| Compound | Symmetry | System | Theory | Remark | Result |
|---|---|---|---|---|---|
| Cu₇Al | Fm3̄m | - | MS-B86bl | - | electronic density of states near the Fermi level (within about 0.4 eV) 0.293 states/eV per atom |
| NbIr | P4/mmm | substitutional silver on the niobium site, 1-in-16 replacement | DFT (PBEsol) | - | electronic density of states near the Fermi level (within about 0.4 eV) 0.815 states/eV per atom |
| ordered Sn₀.₅Si₁.₅GeC | Pm | - | DFT (PBEsol) | doubtful | electronic density of states near the Fermi level (within about 0.4 eV) 0.298 states/eV per atom |
| CaMg₂Au₂ | I4/mmm | substitutional cadmium on the calcium site, 1-in-5 replacement | HSE06 hybrid DFT | - | electronic density of states near the Fermi level (within about 0.4 eV) 0.333 states/eV per atom |
| inverse perovskite Yb₃PbO | - | substitutional scandium on the ytterbium site, x_Sc = 4.17% | r2SCAN meta-GGA | doubtful: the average over energy may be far from the value at the Fermi level itself, and can even change the other way | electronic density of states near the Fermi level (within about 0.4 eV) 4.726 states/eV per atom |
| LaPdBi₂ | C2/m | - | HSE06 hybrid DFT | - | electronic density of states near the Fermi level (within about 0.4 eV) 0.442 states/eV per atom |
| CaCrNiP2 | F222 | - | WC | - | electronic density of states near the Fermi level (within about 0.4 eV) 0.621 states/eV per atom |
| Co₂BiO₆ | P3̄1m | neutral cobalt interstitial, 27-atom supercell | DFT (PBEsol) | - | electronic density of states near the Fermi level (within about 0.4 eV) 0.600 states/eV per atom; near-E_F spin polarization -19.75 %; M_tot per cell 2.071 Bohr magnetons; largest local spin magnetic moment μ_spin 0.235 Bohr magnetons |